Simulation summary

Crystal	Space group	System	Theory	Remark	Result
CaWO4	C2/c	Re substituting for W, 1 in 4	DFT (r2SCAN)	-	calculated maximum bandgap in the neighbourhood of the Fermi energy 2.927 eV; calculated ε(lowest unoccupied) − ε(highest occupied) 0.877 eV
CaCo2SiGe	I4mm	Sn substituting for Si, 1 in 5	r2SCAN+rVV10	-	density of states within about 0.4 eV of the Fermi energy 0.464 states/eV per atom
V-Ni-Ga compound V4NiGa	Cmmm	(100) facet, 7.8 Å thick	HISS+SOC	-	electron work function 4.32 eV
Sr-Ca-Pd-Ag compound SrCaPd2Ag2	Imm2	-	LAK	doubtful: it includes the strain energy of another functional's geometry	enthalpy of mixing ΔH_mix from the Imma end members CaPdAg and SrPdAg 1.157 meV atom⁻¹
Ba2RuAlO6	Fm-3m	-	r2SCAN+SOC	not the ground state	maximum site-projected spin moment 1.902 μB; magnitude of the largest atomic orbital magnetic moment 0.022 μB
MgCu2Se2	-	(11-20) film, about 8 Å thick (on the ordered crystal's own axes), with S for the outermost Se	DFT-PBEsol	-	CBM depth below vacuum 4.00 eV
Mg-Ag-Al compound MgAg4Al2	R-3m	indium-on-magnesium substitution, substituted fraction x = 1/4	OFR2	-	density of states within about 0.4 eV of the Fermi energy 0.303 states/eV per atom
Ba8Pd4TeS3	C2/m	-	DFT-PBEsol	-	enthalpy of mixing ΔH_mix from the Imma end members Ba2PdS and Ba2PdTe 13.12 meV atom⁻¹